Calculated properties

formula, symmetry, case, experiment, functional, remark, average electron effective mass [m_e]
gallium(III) phosphide (GaP), "R-3m, No. 166", at 12 GPa, "GaP (zincblende, F-43m) at ambient pressure: electron mass 0.35 m_e (X minimum)", LDA, -, 0.26
Sn3ZnO4, "Pmm2, No. 25", -, -, PBE+D3(BJ), -, 0.49
cubic lanthanum(III) oxide, -, -, -, PBE, -, 0.67
MnNaAs, "P4/nmm, No. 129", (110)-plane biaxial strain: +1.2%, -, TASK, -, 1.65
ordered In0.25Al0.75N, "P3m1, No. 156", (0001)-plane biaxial strain: -2%, -, PBEsol, -, 0.31
ordered Mg0.125Zn0.875O, "R3m, No. 160", -, -, PBE, -, 0.15
Al3As2Sb, P3m1, -, -, r2SCAN, -, 0.21
SrSnTi2O6, P4/mmm, at 2 GPa, -, PBEsol, doubtful, 0.59
Ti2SnPb3O9, "P4mm, No. 99", -, -, PBEsol+U, -, 0.49
chalcostibite-type copper antimony diselenide, -, (001)-plane biaxial strain: -1.5%, -, r2SCAN, -, 0.49
39R-carborundum, "R3m, No. 160", under uniaxial strain of +0.75% in the [0001] direction, "unstrained SiC (α, P63mc): electron mass 0.6 m_e (averaged effective mass)", PBEsol, -, 0.48
Au2SrO4, "I4_1/a, No. 88", -, -, r2SCAN, -, 2.14